Computed values

Formula & System & Functional & Remark & Result \\
\hline
β-Si$_{3}$N$_{4}$(0001) with 6.0 NH$_{2}$/nm² and 6.0 NH/nm² & band of the Si-N stretch of NH2 bonded to Si (3 modes per cell) at the reacting site before the step N-H* + Si(nPr)(OMe)3 → N-Si(nPr)(OMe)2* + MeOH, simulation cell of 1.5 nm² & PBEsol & not checked against measurements; rough, from few k-points & I$_{IR}$ per cell (in-plane, x + y) 320 km/mol \\
pristine Ge(100) in the p(2×2) asymmetric-dimer structure & band of the Ge-O stretch of O bonded to Ge and Mo (one mode per cell) at the reacting site after the step MoO2Cl* → MoO2* + Cl* (earlier: MoO2Cl2 dissociates at its bond to Cl), simulation cell of 1.3 nm² & r²SCAN+rVV10 & not checked against measurements; the product may have lower forms & IR intensity per cell with the field normal to the surface 13 km/mol \\
α-cristobalite SiO$_{2}$(101) surface with 4.9 single silanol groups per nm² & band of the O-H stretch of hydrogen-bonded OH bonded to Si (the lower in wavenumber of 2 such; 2 modes per cell) at the reacting site after the step Ge-O-H* + HfCl4 → Ge-O-HfCl3* + HCl (earlier: GeCl4 binds at O-H and loses Cl as HCl, then H2O replaces the grafted group's Cl with OH, releasing HCl (three times)), simulation cell of 1.6 nm² & r²SCAN+rVV10 & not checked against measurements; the product may have lower forms & IR intensity per cell with the field normal to the surface 250 km/mol \\
OH-terminated amorphous InGaZnO$_{4}$ (6.9 OH nm⁻²) & band of the Ga-O stretch of OH bonded to Ga (the higher in wavenumber of 2 such; one mode per cell) at the reacting site before the step O-H* + O-AlCl2* → (O)2AlCl* + HCl (earlier: AlCl3 monomer binds at O-H and loses Cl as HCl), simulation cell of 1.2 nm² & PBEsol & not checked against measurements; one small patch, and a learned potential made the glass; other bonds also changed, which the equation doesn't show; rough, from few k-points & I$_{IR}$ per cell (in-plane, x + y) 110 km/mol \\
Si$_{0.5}$Ge$_{0.5}$(100) bearing OH at the Si end and H at the Ge end of each dimer, zigzagging along the dimer row & band of the bend of GeH bonded to Ge and two Si (2 modes per cell) at the reacting site before the step O-H* + SiMe3(NMe2) → O-SiMe3* + HNMe2, simulation cell of 1.2 nm² & rev-vdW-DF2 & not checked against measurements; one random arrangement of the alloy & IR intensity per cell with the field normal to the surface 0.7 km/mol \\
clean Si(001)-2×1 & band of the bend of SiH bonded to three Si (2 modes per cell) at the reacting site after the step SiH2Cl2(g) → SiHCl2* + H* (at the two atoms of one dimer (bare Si and bare Si)), 2.4 nm² cell & rev-vdW-DF2 & not checked against measurements; the product may have lower forms & IR intensity per cell with the field normal to the surface 0.6 km/mol \\
hydroxylated m-HfO$_{2}$($\bar{1}$11) surface (OH coverage: 2.3 nm⁻² terminal, 2.3 nm⁻² bridging) & band of the umbrella of CH3 bonded to S (one mode per cell) at the reacting site after the step OH* + MeSO3H → O3SMe* + H2O, simulation cell of 1.3 nm² & PBEsol & not checked against measurements; the product may have lower forms & IR intensity per cell with the field normal to the surface 16 km/mol \\
hydroxylated α-Al$_{2}$O$_{3}$(0001) (15.3 bridging OH/nm²) & band of the symmetric C-H stretch of CH3 bonded to Si (2 modes per cell) at the reacting site after the step O-H* + O-SiMe2(NMe2)* → (O)2SiMe2* + HNMe2 (earlier: SiMe2(NMe2)2 binds at O-H and loses NMe2 as HNMe2), simulation cell of 1.4 nm² & PBEsol & not checked against measurements; the product may have lower forms; rough, from few k-points & I$_{IR}$ per cell (in-plane, x + y) 1.6 km/mol \\
bare Ru(0001) surface & band of the antisymmetric Ru-N stretch of N bonded to two C and two Ru (mixed with the skeletal bend at N bonded to two C and two Ru; one mode per cell) at the reacting site after the step NMe2* → MeN=CH2* + H* (earlier: NMe2 is adsorbed alone), simulation cell of 1.0 nm² & PBEsol & not checked against measurements; the product may have lower forms & IR intensity per cell with the field normal to the surface 0.0 km/mol \\